Computed values

At the r²SCAN level, an H atom (neighbours Ga at 1.65 Å (which has 3 O), Zn at 1.72 Å (3 O); nearest O at 2.75 and 2.85 Å) at an O vacancy holding one H (charge 0; as H on metal; the missing O was bonded to 1 Ga and 2 Zn; nearest metals Ga at 1.7 Å, Zn at 2.1 Å, In at 2.6 Å, Zn at 3.0 Å and Zn at 3.4 Å) in InGaZnO4 (amorphous) (remark: a learned potential made the glass; this form is never the stable one in HSE06) shows an integrated s spin density within the atom's PAW sphere of 0.008 electrons.

According to r²SCAN+rVV10, a freestanding HfO2 membrane with (111) faces and 5 cation layers, derived from the cubic Fm-3m polymorph (4 H2O adsorbed on each surface per 44 Å² cell) (remark: not checked against measurements; the film left that phase as it relaxed, and what it became depends on the search; some molecules are loosely bound and turn easily; sensitive to the arrangement of H) has an absolute difference in E_vac between the top and bottom surfaces of 0.06 eV.

According to r²SCAN+rVV10, one Kr atom in amorphous SiO2 (at one cell's bottleneck, in a ring of 7 Si and 7 O atoms, centred 2.19 Å from the nearest atom of the undisturbed glass, closest contact Kr to O 2.63 Å, at the transition state) (remark: a learned potential made the glass) has a Bader charge on Kr of 0.01 e, a max. glass-atom displacement of 0.47 Å and a strain energy of the glass network of 0.71 eV.

At the HSE level, Al on C's site next to As on C's site in C (Fd-3m) (in its lowest form at each charge) (remark: the pair may not be bound) shows a (1+/2+) defect level above the top of the valence band of 0.52 eV, a pressure coefficient of the (+2/+1) transition level relative to the valence band maximum of 8 meV/GPa and a d(EC − ET)/dp, +2/+1 level of -3 meV/GPa.

At the harmonic transition-state theory on RPBE//rev-vdW-DF2 level, the reaction of adsorbed cyclo[C(CHCH3)CHCHCHCH] with adsorbed O to adsorbed cyclo[C(CHCH2)CHCHCHCH] and OH on Rh(111) shows a log₁₀(k1/s⁻¹), forward step, per site with θ = 1 for each adsorbed reactant, T = 200 °C of -2.0, a log₁₀(k1/s⁻¹), forward step, per site with θ = 1 for each adsorbed reactant, T = 300 °C of 0.6, a log₁₀(k1/s⁻¹), forward step, per site with θ = 1 for each adsorbed reactant, T = 400 °C of 2.4 and a log10 of the reverse reaction rate per site in s⁻¹ at unit coverages and 300 °C of 3.4.

According to GGA-PBEsol, monoclinic (P21/c) ZrO2 with Al on 12.5% of the cation sites and Mo on 6.25% of the cation sites (stress-free, one quasi-random Zr26Al4Mo2O64 cell) (remark: not checked against measurements) has a smallest of the three pseudocubic lattice parameters of 5.080 Å, an intermediate pseudo-cubic cell parameter of 5.113 Å and a longest edge of the pseudocubic cell of 5.315 Å.

According to LDA, polar orthorhombic (Pca21) ZrO2 with Ba on 3.12% of the cation sites and compensating vacancies on 1.56% of the O sites ((111) film at -1% biaxial strain, one quasi-random Zr31BaO63 cell, single domain, axis 1 the long one and 3 along the polarization as counted from fluorite) (remark: not checked against measurements) has a stress-form piezoelectric constant (e33) of -2.23 C/m², a stress-form piezoelectric constant (e31) of -1.10 C/m², a stress-form piezoelectric constant (e32) of -2.07 C/m², a stress-form piezoelectric constant (e15) of -0.14 C/m² and a stress-form piezoelectric constant (e24) of 0.69 C/m².

At the r²SCAN-D4//ωB97X-D3(BJ) level, the gas-phase ion-pair formation e⁻ + Co(C2Me2)(CO)(NO) → Co(CO)(NO)⁻ + MeC≡CMe⁺ + e⁻ (C2Me2: 2-butyne) (remark: not checked against measurements) shows a 0 K thermochemical limit for the reaction of 9.63 eV.

At the r²SCAN level, As incorporated on the Si sublattice paired with a vacant C site in 4H-carborundum (hexagonal-site C plus hexagonal-site Si, spin moment 0 μB at q = +1, 1 μB at q = 0) (remark: such values missed their lab check) shows a Franck–Condon relaxation energy in charge state +1 after a vertical transition from charge state 0 of 0.52 eV, a HR factor, q = +1, starting at the q = 0 geometry of 13, an energy of the effective phonon mode at charge +1, 1D configuration coordinate for the +1/0 transition of 34 meV, a Franck–Condon relaxation energy in charge state 0 after a vertical transition from charge state +1 of 0.55 eV, a HR factor, q = 0, starting at the q = +1 geometry of 13 and an energy of the effective phonon mode at charge 0, 1D configuration coordinate for the +1/0 transition of 37 meV.

According to r²SCAN+rVV10, a wurtzite AlN (0001) slab model (space group P63mc, 6 cation layers, no substrate) (2×2 in-plane supercell, A = 33 Å², 4 OH⁻ added to the positive termination and an equal number of H⁺ to the negative one) (remark: not checked against measurements) has a mean length of the bonds from NH to its 3 coordinating metal ions at the negative polar termination of 1.89 Å and an average Bader charge qB of NH bridging 3 cations on the negatively polarised face of -1.74 e.

At the GGA-PBEsol level, coherently strained Ti on Ru(0001) (remark: the same calculation in r2SCAN+rVV10 missed its lab check on wetting) shows a ΔEf (ML 1) per atom vs. unstrained bulk metal, negative for wetting of -0.33 eV, an energy change per atom on transferring metal from its unstrained bulk to monolayer 2 of 0.08 eV, an energy change per atom on transferring metal from its unstrained bulk to monolayer 3 of 0.16 eV, a change in surface energy on adding the first monolayer, relative to the bulk metal of -0.83 J/m2, an Eb per atom at 1 ML vs. free atoms (positive = bound) of 6.15 eV and an E_buried − E_overlayer per film atom, for the first monolayer under the top substrate layer of -0.32 eV.

At the RPBE//rev-vdW-DF2 level, the AlBr/Mo(110) adsorption system (remark: the same calculation in rev-vdW-DF2 missed its lab check on binding energies; some starts fell apart, so it may be short-lived) shows a free energy of adsorption with harmonic vibrational contributions at 200 °C and 10 Pa of -1.22 eV, a free energy of adsorption with harmonic vibrational contributions at 300 °C and 10 Pa of -0.98 eV and a free energy of adsorption with harmonic vibrational contributions at 400 °C and 10 Pa of -0.75 eV.

According to harmonic transition-state theory on RPBE//rev-vdW-DF2, the reaction SiH3SiH2* → SiH3* + SiH2* on Ru/Si-terminated CsCl-type RuSi(110) has a log10 of the reverse reaction rate per site in s⁻¹ at unit coverages and 300 °C of 7.3.

At the r²SCAN level, Au on Si's site next to C on Si's site in diamond cubic Si (Fd-3m) (net spin 1 μB at charge 0 and 2 μB at charge -1) (remark: the spin is unsure; such values missed their lab check) shows a Franck–Condon relaxation energy in charge state 0 after a vertical transition from charge state -1 of 0.06 eV, a HR factor, q = 0, starting at the q = -1 geometry of 3.0, an energy of the effective phonon mode at charge 0, 1D configuration coordinate for the 0/-1 transition of 20 meV, a Franck–Condon relaxation energy in charge state -1 after a vertical transition from charge state 0 of 0.08 eV, a HR factor, q = -1, starting at the q = 0 geometry of 3.9 and an energy of the effective phonon mode at charge -1, 1D configuration coordinate for the 0/-1 transition of 22 meV.

According to ωB97M-V//ωB97X-D3(BJ), the gas-phase protolysis Ir(MeCp)(chd) + HI → Ir(chd)I + MeCpH (MeCpH: 1-methylcyclopentadiene, chd: 1,3-cyclohexadiene) has a κ_Eck at 100 °C for the highest-lying TS of 1, a κ_Eck at 200 °C for the highest-lying TS of 1, a κ_Eck at 300 °C for the highest-lying TS of 1 and a κ_Eck at 400 °C for the highest-lying TS of 1.

According to rev-vdW-DF2, AlHCl2(ads) → AlCl2(ads) + H(ads) on the Ru(0001) surface has an aluminum-hydrogen distance in the activated complex (bond being broken) of 2.48 Å, a modulus of the imaginary harmonic frequency of the transition structure on a rigid slab of 345 cm-1, a net Bader charge of the adsorbate at the transition state of 0.33 e and a ZPE correction to the forward barrier of -0.07 eV.